When SrMnGa2Ge (P2/m) is calculated with DFT (LDA), the N(E) within ~0.4 eV of EF is 0.585 states/eV per atom, the spin polarization ratio near the Fermi energy is 11.03 % and the maximum local spin moment is 0.247 μB.
When Fe substituting for Mo (next to 2 S and 4 Se) in a sheet of NbMo3S4Se4 (16.7% Fe) is calculated with DFT-PBEsol (remark: doubtful: the average over energy may be far from the value at the Fermi level itself, and can even change the other way), the N(E) within ~0.4 eV of EF is 0.234 states/eV per atom.
We ran MS-B86bl on a molybdenum-for-niobium substitution in cubic Laves phase NbCo2 (sublattice concentration 1/8) and found that its N(E) within ~0.4 eV of EF is 1.447 states/eV per atom.
We ran hybrid DFT (HSE06) on a neutral O interstitial in Ba6Bi3O2 (I4/mmm) (33-atom cell) and found that its N(E) within ~0.4 eV of EF is 0.556 states/eV per atom.
We ran hybrid DFT (HSE06) on a neutral missing antimony atom in La2 Sb1 (#129) (24-atom supercell) and found that its N(E) within ~0.4 eV of EF is 0.936 states/eV per atom.
We ran r2SCAN+SOC on Al4 Cu2 Ni3 Pt1 (#156) and found that its N(E) within ~0.4 eV of EF is 0.471 states/eV per atom.
When a neutral B interstitial in Y2CuCo3Ge4 (P-4m2) (30-atom cell) is calculated with DFT (r2SCAN), the N(E) within ~0.4 eV of EF is 0.542 states/eV per atom, the spin polarization ratio near the Fermi energy is -6.64 % and the maximum local spin moment is 1.503 μB.
When Hf5 Se4 (#87) is calculated with DFT-PBEsol, the N(E) within ~0.4 eV of EF is 0.497 states/eV per atom.
We ran r2SCAN+SOC on a neutral Sr vacancy (9-fold site) in BaSr3Pd (I4mm) (25-atom cell) and found that its N(E) within ~0.4 eV of EF is 0.790 states/eV per atom.
When Cd2 Mg2 S3 Te1 (#65) is calculated with hybrid DFT (HSE06), the N(E) within ~0.4 eV of EF is 0.049 states/eV per atom.
We ran DFT (LDA) on neutral interstitial boron in Ga2 N1 Ti6 (#123) (36-atom supercell) and found that its N(E) within ~0.4 eV of EF is 0.995 states/eV per atom.
When C14 TiCr2 (#194) is calculated with HSE12s, the N(E) within ~0.4 eV of EF is 0.468 states/eV per atom.
When a mercury-for-zinc substitution in Ir3 Zn2 (#166) (sublattice concentration 1/14) is calculated with hybrid DFT (HSE06), the N(E) within ~0.4 eV of EF is 0.408 states/eV per atom.
We ran hybrid DFT (HSE06) on a neutral native hafnium interstitial in Hf1 N1 Ti3 (#31) (30-atom supercell) and found that its N(E) within ~0.4 eV of EF is 0.452 states/eV per atom.
We ran AM05 on Ag1 Co1 (#164) and found that its N(E) within ~0.4 eV of EF is 0.961 states/eV per atom, its spin polarization ratio near the Fermi energy is -67.92 % and its maximum local spin moment is 1.761 μB.
We ran hybrid DFT (HSE06) on a zinc-for-bismuth substitution in Bi1 O2 Y2 (#139) (sublattice concentration 1/5) and found that its N(E) within ~0.4 eV of EF is 0.156 states/eV per atom.